ordered Hg₀.₈Cd₀.₂Se in I4̄m2 / r²SCAN+rVV10 (remark: 60% if the elements aren't told apart) / share of the equilibrium shape on its main form of face 32 %
Ca₂Pd₅Cu₅ in Pmmm / r2SCAN meta-GGA (remark: 36% if the elements aren't told apart) / share of the equilibrium shape on its main form of face 24 %
Cd₂ZnSe₃ in Cc / r²SCAN+rVV10 / share of the equilibrium shape on its main form of face 33 % / sphericity of the equilibrium shape 0.90
Ni5Rh6 in P-1 / r²SCAN+rVV10 (remark: 71% if the elements aren't told apart) / share of the equilibrium shape on its main form of face 18 %
ScHf₅N₃ in C2/m / r2SCAN meta-GGA (remark: 50% if the elements aren't told apart) / share of the equilibrium shape on its main form of face 22.6 %
FeCo₄Al₃ in P4/mmm / r2SCAN meta-GGA (remark: 78% if the elements aren't told apart) / share of the equilibrium shape on its main form of face 46 %
CoPd₂ in Immm / r2SCAN meta-GGA (remark: 70% if the elements aren't told apart) / share of the equilibrium shape on its main form of face 40 %
Ti₂FeIrSb₂ in I4̄2d / r2SCAN meta-GGA (remark: 52% if the elements aren't told apart) / share of the equilibrium shape on its main form of face 32.3 %
Ag₃Au₂ in C2/m / r²SCAN+rVV10 (remark: 59% if the elements aren't told apart) / share of the equilibrium shape on its main form of face 31 %
Y₄Cd₃In in R3̄m / r²SCAN+rVV10 (remark: 56% if the elements aren't told apart) / share of the equilibrium shape on its main form of face 28 %
TiV₅C₃ in C2/m / r2SCAN meta-GGA (remark: 37% if the elements aren't told apart) / share of the equilibrium shape on its main form of face 19 %
Hf₄ON in P2₁/c / r2SCAN meta-GGA (remark: 33% if the elements aren't told apart) / share of the equilibrium shape on its main form of face 26.3 %
ZrVW in Imma / r²SCAN+rVV10 (remark: 73% if the elements aren't told apart) / share of the equilibrium shape on its main form of face 28 %
ZrOsAl in Amm2 / r2SCAN meta-GGA (remark: 37% if the elements aren't told apart) / share of the equilibrium shape on its main form of face 22 %
Ba₂Hg₅Sn₃ in Ibam / r²SCAN+rVV10 (remark: 38% if the elements aren't told apart) / share of the equilibrium shape on its main form of face 25 %
γ-barium pentafluoroaluminate / r2SCAN meta-GGA / share of the equilibrium shape on its main form of face 19 %
Fe6CoGe in I4/mmm / r2SCAN meta-GGA (remark: 56% if the elements aren't told apart) / share of the equilibrium shape on its main form of face 38 %
Li₂Ag₅Cd₅ in P3m1 / r²SCAN+rVV10 (remark: 49% if the elements aren't told apart) / share of the equilibrium shape on its main form of face 27 %
Co₃Ga₂Ge in Cmmm / r2SCAN meta-GGA (remark: 96% if the elements aren't told apart) / share of the equilibrium shape on its main form of face 67 %
Sc₃SbSe₂ in C2/c / r2SCAN meta-GGA (remark: 100% if the elements aren't told apart) / share of the equilibrium shape on its main form of face 67 %
MgTi₅N₆ in C2/m / r2SCAN meta-GGA (remark: 100% if the elements aren't told apart) / share of the equilibrium shape on its main form of face 67 %
Sn₃Te in P4/mmm / r²SCAN+rVV10 (remark: 59% if the elements aren't told apart) / share of the equilibrium shape on its main form of face 41 %